First-principles data

DFT-HSE06 run on Ge2Si in P-62m finished: ΔEf = 0.0 eV/atom
r2SCAN, for the best-conducting or the mean polarisation run on Ti8C3N5 in R-3m (remark: above a zero of ε1 at 1.95 eV that is too damped to count) finished: energy of the first plasmon for the polarisation of highest conductivity or averaged over polarisations = 12.31 eV
DFT-r2SCAN run on CdO2 in Pnnm finished: ΔEf = -0.7 eV/atom
DFT-r2SCAN run on Ge4MoReN8 in Pmma finished: ΔEf = -0.2 eV/atom
r2SCAN+U run on CuSeO3 in Pnma finished: magnetization M = 0.0 μ_B/atom
DFT-r2SCAN run on Cs2Li2TiO4 in P-1, (010) surface finished: ionization energy = 3.9 eV
DFT-r2SCAN run on Fe6GeTe4Se4 in C222 finished: K0 = 18 GPa
r2SCAN+rVV10 run on Sb2O2ClF in Pc finished: calculated minimum direct band gap = 3.80 eV
r2SCAN+rVV10 run on (0 0 1) Be6SnTe8 surface in P-42m finished: specific surface energy = 0.5 J m-2
DFT-HSE06 run on MgGaAsS in R3m finished: calculated VBM–CBM gap = 2.0 eV
r2SCANh run on In2TiMoO8 in P2 finished: calculated VBM–CBM gap = 3.4 eV
Boltzmann equation in PBEsol run on kesterite Ag2ZnSnS4, temperature: 300 finished: average phonon thermal conductivity at 300 K from Boltzmann transport with the PBEsol functional = 1.23 W m-1 K-1, lowest directional κL at 300 K from the PBEsol phonon Boltzmann transport equation = 1.15 W m-1 K-1, κL,max/κL,min at 300 K from the PBEsol phonon BTE = 1.10, average phonon linewidth-to-frequency ratio at 300 K from the Boltzmann transport equation with PBEsol = 2.75 %, relative contribution of phonon coherences to the lattice thermal conductivity at 300 K (BTE, PBEsol) = 7.49 %